With TASK on r2SCAN geometries, we obtain for Si3Ge (P-4m2) with Sb on 2.08% of the Si sites (7.5×10²⁰ cm⁻³) (ordered alloy, periodic array of neutral dopants, site beside 2 Si and 2 Ge, at the undoped r2SCAN lattice, site symmetry mm2, no spin-orbit coupling) (remark: not checked against measurements; another form is close in energy, and other methods may prefer it) a ΔE_V on doping (host-core aligned) of -0.046 eV, a VBM spectral weight of 99 %, a VBM weight on Sb of 2.7 %, a doping-induced conduction band edge shift (aligned at the host cores) of -0.076 eV, a fraction of spectral weight preserved at the conduction band edge of 99 % and a Sb character at the bottom of the conduction band of 3.3 %.
With r²SCAN, we obtain for InGaZnO4 (R3m) with Sn on 25% of the In sites (3.1×10²¹ cm⁻³) (crystal with Ga and Zn in separate layers, periodic array of neutral dopants, at the undoped r2SCAN lattice, no spin-orbit coupling) (remark: not checked against measurements) a ΔE_V on doping (host-core aligned) of 0.018 eV, a VBM spectral weight of 99 %, a VBM weight on Sn of 0.0 %, a doping-induced conduction band edge shift (aligned at the host cores) of -0.281 eV, a fraction of spectral weight preserved at the conduction band edge of 96 % and a Sn character at the bottom of the conduction band of 8.5 %.
With LAK on r2SCAN geometries, we obtain for C-doped InP (F-43m, 6.1×10²⁰ cm⁻³, 3.12% of P sites substituted) (neutral dopants in a periodic supercell, lattice constants fixed at the undoped r2SCAN+rVV10 values, without SOC) (remark: not checked against measurements) a ΔE_V on doping (host-core aligned) of 0.053 eV, a VBM spectral weight of 99 %, a VBM weight on C of 3.0 %, a doping-induced conduction band edge shift (aligned at the host cores) of -0.079 eV, a fraction of spectral weight preserved at the conduction band edge of 94 % and a C character at the bottom of the conduction band of 2.7 %.
With TASK on r2SCAN geometries, we obtain for P-4m2 Si₃Ge with 2.5×10²⁰ Ga atoms/cm³ occupying 2.08% of the Ge positions (ordered alloy, neutral dopants in a periodic supercell, undoped r2SCAN lattice parameters, without SOC) (remark: not checked against measurements) a ΔE_V on doping (host-core aligned) of 0.062 eV, a VBM spectral weight of 94 %, a VBM weight on Ga of 2.6 %, a doping-induced conduction band edge shift (aligned at the host cores) of 0.025 eV, a fraction of spectral weight preserved at the conduction band edge of 99 % and a Ga character at the bottom of the conduction band of 0.6 %.
Calculations on WS₂ (2H polytype, P63/mmc) containing 7.7×10²⁰ Ta atoms per cm³ on 4.17% of its W lattice sites (periodically doped bulk layered solid, neutral dopants, cell held at the pristine r2SCAN+rVV10 size and shape, no spin-orbit interaction) with TASK on r2SCAN+rVV10 geometries (remark: not checked against measurements) yield a ΔE_V on doping (host-core aligned) of 0.094 eV, a VBM spectral weight of 96 %, a VBM weight on Ta of 3.2 %, a doping-induced conduction band edge shift (aligned at the host cores) of 0.032 eV, a fraction of spectral weight preserved at the conduction band edge of 96 % and a Ta character at the bottom of the conduction band of 0.5 %.
Calculations on InGaZnO4 (R3m) with Be on 6.25% of the Zn sites (7.7×10²⁰ cm⁻³) (crystal with Ga and Zn in separate layers, periodic array of neutral dopants, at the undoped r2SCAN lattice, no spin-orbit coupling) with TASK on r2SCAN geometries (remark: not checked against measurements) yield a ΔE_V on doping (host-core aligned) of -0.034 eV, a VBM spectral weight of 89 %, a VBM weight on Be of 0.1 %, a doping-induced conduction band edge shift (aligned at the host cores) of 0.001 eV, a fraction of spectral weight preserved at the conduction band edge of 100 % and a Be character at the bottom of the conduction band of 0.3 %.
Calculations on Zr-substituted InGaZnO₄ (R3m, 11.1% of the In sublattice, 1.4×10²¹ cm⁻³) (Ga and Zn ordered into separate layers, periodic impurities in the neutral charge state, lattice vectors from r2SCAN before doping, SOC off) with r²SCAN (remark: not checked against measurements) yield a ΔE_V on doping (host-core aligned) of -0.005 eV, a VBM spectral weight of 98 %, a VBM weight on Zr of 0.0 %, a doping-induced conduction band edge shift (aligned at the host cores) of 0.071 eV, a fraction of spectral weight preserved at the conduction band edge of 97 % and a Zr character at the bottom of the conduction band of 0.8 %.
With HSE06 on r2SCAN geometries, we obtain for Sb-substituted ZnO (P63mc, Zn-site dopant fraction 2.78%, dopant concentration 1.2×10²¹ cm⁻³) (non-SOC calculation, ordered array of charge-neutral dopants, undoped r2SCAN cell parameters, dopant point group 3m) (remark: not checked against measurements; another form is close in energy, and other methods may prefer it) a ΔE_V on doping (host-core aligned) of 0.029 eV, a VBM spectral weight of 82 %, a VBM weight on Sb of 0.0 %, a doping-induced conduction band edge shift (aligned at the host cores) of 0.289 eV, a fraction of spectral weight preserved at the conduction band edge of 74 % and a Sb character at the bottom of the conduction band of 9.2 %.
Calculations on diamond-cubic Si (Fd-3m) with 3.12% of its atoms replaced by Ga (1.5×10²¹ cm⁻³) (periodic dopants in charge state q = 0, undoped lattice parameters from r2SCAN, w/o SOC) with HSE06 on r2SCAN geometries (remark: not checked against measurements) yield a ΔE_V on doping (host-core aligned) of 0.222 eV, a VBM spectral weight of 93 %, a VBM weight on Ga of 8.1 %, a doping-induced conduction band edge shift (aligned at the host cores) of 0.093 eV, a fraction of spectral weight preserved at the conduction band edge of 99 % and a Ga character at the bottom of the conduction band of 3.1 %.
With TASK on r2SCAN+rVV10 geometries, we obtain for MoSe₂ (2H polytype, P63/mmc) containing 3.2×10²⁰ Nb atoms per cm³ on 2% of its Mo lattice sites (periodically doped bulk layered solid, neutral dopants, cell held at the pristine r2SCAN+rVV10 size and shape, no spin-orbit interaction) (remark: not checked against measurements) a ΔE_V on doping (host-core aligned) of 0.043 eV, a VBM spectral weight of 97 %, a VBM weight on Nb of 2.2 %, a doping-induced conduction band edge shift (aligned at the host cores) of 0.015 eV, a fraction of spectral weight preserved at the conduction band edge of 98 % and a Nb character at the bottom of the conduction band of 0.2 %.
Calculations on SiGe (F-43m) with In on 3.12% of the Si sites (7.3×10²⁰ cm⁻³) (ordered alloy, periodic array of neutral dopants, at the undoped r2SCAN lattice, no spin-orbit coupling) with r²SCAN (remark: not checked against measurements) yield a ΔE_V on doping (host-core aligned) of 0.164 eV, a VBM spectral weight of 89 %, a VBM weight on In of 5.4 %, a doping-induced conduction band edge shift (aligned at the host cores) of 0.051 eV, a fraction of spectral weight preserved at the conduction band edge of 98 % and an In character at the bottom of the conduction band of 1.1 %.
Calculations on crystalline SiGe (F-43m) containing 6.25 Bi_Si impurities per hundred Si sites (1.5×10²¹ cm⁻³) (ordered alloy, neutral dopants in a periodic supercell, undoped r2SCAN lattice parameters, without SOC) with LAK on r2SCAN geometries (remark: not checked against measurements) yield a ΔE_V on doping (host-core aligned) of -0.027 eV, a VBM spectral weight of 96 %, a VBM weight on Bi of 6.2 %, a doping-induced conduction band edge shift (aligned at the host cores) of -0.150 eV, a fraction of spectral weight preserved at the conduction band edge of 83 % and a Bi character at the bottom of the conduction band of 9.9 %.
Calculations on diamond-cubic Ge (Fd-3m) with 3.12% of its atoms replaced by N (1.4×10²¹ cm⁻³) (periodic dopants in the neutral charge state, undoped r2SCAN lattice vectors, spin-orbit effects omitted, bottom of the conduction band taken at L) with r²SCAN (remark: not checked against measurements) yield a ΔE_V on doping (host-core aligned) of -0.148 eV, a VBM spectral weight of 86 % and a VBM weight on N of 3.5 %.